- the reaction cyclo[CH(SiCl)CHCHCHCH]* → (Cp)* + SiCl* on Mo/Si-terminated tetragonal MoSi2(110): rev-vdW-DF2 (remark: this method missed its lab check) energy barrier for the surface reaction from the adsorbed initial state 0.85 eV
- reaction Hf(CH3OH)(MeCp)2(NH2)* → Hf(MeCp)2(NH2)* + CH3OH* on Hf/N-terminated HfN(100): RPBE//rev-vdW-DF2 energy barrier for the surface reaction from the adsorbed initial state 0.47 eV